Rh2La4Br3 [R-3m] was studied in r2SCAN+D4, where its shear modulus of elasticity equals 14 GPa and its Young's modulus (Y) equals 35 GPa.